DFT results

According to r2SCAN+rVV10, a shorted capacitor of polar (Pca21) Hf0.5Zr0.5O2 (001) between Ni(001) electrodes (6 cation planes thick, ordered alloy, fcc Ni strained to fit the film, abrupt single-domain model, polarization counted from cubic fluorite, planes counted from the interface that the polarization points away from) (remark: not checked against measurements) has a cation–anion polar displacement along the film normal in cation plane 2 of 0.31 Å, a cation–anion polar displacement along the film normal in cation plane 3 of 0.32 Å, a cation–anion polar displacement along the film normal in cation plane 4 of 0.33 Å and a cation–anion polar displacement along the film normal in cation plane 5 of 0.35 Å.
According to r2SCAN+rVV10, the Ti/o-Hf0.5Zr0.5O2/Ti stack in short circuit ((001)-oriented Pca2_1 film, (0001)-oriented metal) (8 cation planes thick, ordered alloy, hcp Ti strained to fit the film, abrupt single-domain model, polarization counted from cubic fluorite, planes counted from the interface that the polarization points away from) (remark: not checked against measurements; the film became distorted at an interface) has a cation–anion polar displacement along the film normal in cation plane 2 of 0.26 Å, a cation–anion polar displacement along the film normal in cation plane 3 of 0.27 Å, a cation–anion polar displacement along the film normal in cation plane 4 of 0.27 Å, a cation–anion polar displacement along the film normal in cation plane 5 of 0.27 Å, a cation–anion polar displacement along the film normal in cation plane 6 of 0.26 Å and a cation–anion polar displacement along the film normal in cation plane 7 of 0.18 Å.